DFT results

With GGA-PBEsol, we obtain for InP (uniaxial strain ε = +2% along [111]) a lowest zone-center optical phonon frequency (negative if imaginary) of 287.5 1/cm.
Calculations on MnFeCo2 (I-4m2) with PET-OMat-S (machine-learned potential) (remark: not the ground state) yield a lowest zone-center optical phonon frequency (negative if imaginary) of 196.2 1/cm.
With PET-OMat-S (machine-learned potential), we obtain for MgGa2GeN4 (I-4) ((001)-plane biaxial strain: +1.5%, cell clamped out of plane) a lowest zone-center optical phonon frequency (negative if imaginary) of 195.6 1/cm.
Calculations on a 2D slab of GeO (at the lattice parameters of NiO) with GGA-PBE yield a lowest zone-center optical phonon frequency (negative if imaginary) of -40.24 1/cm.
Calculations on Sr2TaSnO6 (P4/mmm) with MACE-MPA-0 (machine-learned potential) yield a lowest zone-center optical phonon frequency (negative if imaginary) of 11.45 1/cm.
Calculations on SrZn3O4 (R-3m) with SevenNet-l3i5+D3(BJ) (machine-learned potential) yield a lowest zone-center optical phonon frequency (negative if imaginary) of 75.61 1/cm.
Calculations on half-Heusler ScPdSb (F-43m) (under biaxial strain of +2.25% in the (110) plane) with GGA-PBE yield a lowest zone-center optical phonon frequency (negative if imaginary) of 148.9 1/cm.
With PET-MAD-S 1.6 (machine-learned potential), we obtain for NiSi (Pmmn) (+2.4% biaxial strain in the (100) plane) a lowest zone-center optical phonon frequency (negative if imaginary) of 171.0 1/cm.